Simulation summary

GaInBP3 in P3m1 by GGA-PBEsol -> bulk modulus B0 88 GPa
Zn5Mg3O8 in Pm, F_O center (site 2 of 8), site fraction 1/16 by PBE+D3(BJ) -> calculated max. energy gap near EF 1.635 eV, calculated electronic gap between occupied and empty levels 0.000 eV
Al3GaB2N6 in Cm, Sn_Al center (site 3 of 3), site fraction 1/9 by GGA-PBEsol -> net μ_spin per cell 0.998 μ_B, largest atomic spin magnetic moment 0.196 μ_B
Al5Ag in C2/m, Cd_Ag center, site fraction 1/6 by TPSS (remark: doubtful: it includes the strain energy of another functional's geometry) -> energy of substitution 0.60 eV
Li3Al2GaO6 in C2/m by revPBE -> mh* (harmonic average over directions) 1.427 m₀, shear modulus (VRH average) 82.13 GPa, modulus of elasticity (Hill average) 203.1 GPa, highest zone-center phonon frequency of the computed cell 640.8 cm⁻¹, enthalpy of mixing ΔH_mix from the R-3m end members LiAlO2 and LiGaO2 7.651 meV per atom, Poisson's ratio (Voigt–Reuss–Hill average) 0.236
Nb2TaCN2 in C2, B_C center, ε_biaxial = +2.4%, strain plane (100) in the ordered-cell basis, doping level 1/4 by GGA-PBEsol -> density of states within about 0.4 eV of the Fermi energy 0.465 states/eV per atom
HgTe in P3221, neutral F interstitial, under +2.25% of biaxial strain in the (0001) plane, 24-atom cell, Te-rich by PBE+D3 (remark: doubtful: it includes the strain energy of another functional's geometry) -> formation energy -1.66 eV
Pt4Se7Te in Cm, freestanding sheet, N = 2 layers by PBE+D3(BJ) (remark: doubtful) -> work function φ 4.93 eV